First-principles data

Ta4W5 in P-3m1 was studied in DFT-r2SCAN, where its modulus of elasticity in shear equals 89.7 GPa, its E equals 242 GPa, its Poisson's ratio equals 0.35, its density ρ equals 18.2 g/cm^3, its bulk modulus B equals 264 GPa and its universal anisotropy factor A_U equals 0.28.
Within r2SCAN+rVV10, OsTlLiBr6 in P-31c is found to have a density of states effective mass for electrons of 14 m₀, a N_C (300 K) of 1.3e+21 cm⁻³, an E(next same-spin CB) − E(lowest CB) of 0.00 eV, a hole effective mass m_h* of 13 m₀, a m*_DOS,h of 9.8 m₀ and a valence-band effective DOS at room temperature of 7.7e+20 cm⁻³.